DFT results

Compound & Symmetry & Theory & Bulk modulus [GPa] & lab value \\
\hline
rock-salt InN & Fm-3m & optB88-vdW & 161 & bulk modulus 163 GPa (rock-salt, high-pressure phase, zero-pressure value, energy-dispersive XRD) \\